First-principles data

formula & symmetry & system & functional & remark & result \\
\hline
low-density a-InGaZnO₄ model with ρ = 4.75 g·cm⁻³ & - & Zn atom (neighbours O at 1.81, 1.91 and 1.94 Å; nearest metal Zn at 2.97 Å; 2.58 Å from the defect) at interstitial H (charge +1; as a hydroxyl; nearest metals Ga at 2.5 Å, Ga at 2.5 Å, Zn at 2.6 Å, In at 2.9 Å and In at 3.2 Å) & LAK ΔSCF on r2SCAN geometries & not checked against measurements; a learned potential made the glass; the structure isn't a minimum in HSE06; without the cell's charged background, about 0.2 eV higher per unit of positive charge & XPS chemical shift ΔE_b of the Zn 2p level relative to its mean in the defect-free film 0.56 eV \\
amorphous oxide of In and Zn in the atomic ratio 1:3 & - & metal with a share of the trapped electrons at an O vacancy (charge 0) & HSE06 ΔSCF on r2SCAN geometries & not checked against measurements; a learned potential made the glass; some sites may ionize in a larger cell; some sites aren't minima in HSE06; some sites include a lasting rearrangement of the glass & average Zn 2p binding energy shift for 8 sites occupied by Zn, with respect to the Zn average in the defect-free film -0.07 eV; minimum Zn 2p core-level shift (CLS) across 8 Zn sites, referenced to the mean Zn binding energy in the defect-free film -0.26 eV; highest Zn 2p core-level shift among 8 Zn sites, relative to the mean Zn 2p binding energy of the defect-free film 0.16 eV; 1σ width of the Zn 2p core-level shift (CLS) distribution for the 8 sites where that species is Zn 0.15 eV \\
amorphous oxide of Ga and Zn in the atomic ratio 1:5 & - & Zn atom (neighbours O at 1.91, 1.95 and 2.01 Å; H at 1.66 Å; nearest metal Ga at 2.76 Å; 1.5 Å from the defect) at an O vacancy holding one H (charge +1; as H on metal; the missing O was bonded to 1 Ga and 3 Zn; nearest metals Zn at 1.5 Å, Zn at 2.1 Å, Zn at 2.1 Å, Ga at 2.4 Å and Zn at 3.4 Å) & r2SCAN ΔSCF & not checked against measurements; a learned potential made the glass; without the cell's charged background, about 0.2 eV higher per unit of positive charge & XPS chemical shift ΔE_b of the Zn 2p level relative to its mean in the defect-free film 0.70 eV \\
bilayer of a-Al₂O₃ on top of a-In₃GaZn₂O₈ & - & Zn atom (bonded to 4 O at 1.92 to 2.09 Å; 2.3 Å from the defect's centre; 1.9 Å into the amorphous In3GaZn2O8 from the interface) at an O vacancy with added 2 H (charge +3; spin moment 1 μB; 1.9 Å into the amorphous In3GaZn2O8 from the interface) in a stack & HSE06 ΔSCF & atoms' shifts narrowly missed their lab check; one small model of the interface; the mean of any spin-split line; includes a wider rearrangement of the stack; the passivant doesn't stay bonded at the defect & Zn 2p core-level shift relative to the same atom in the defect-free structure 1.00 eV \\
wurtzite ZnO & P63mc & vanadium (V, which isn't a vacancy) on Zn's site, charge +3, atom: Zn with 4 O at 1.92 to 2.23 Å, 3.3 Å from the defect & HSE06 ΔSCF on r2SCAN geometries & such values missed their lab check, which had only other elements & Zn 2p core-electron binding energy shift (ΔCEBE) relative to the pristine lattice 1.57 eV \\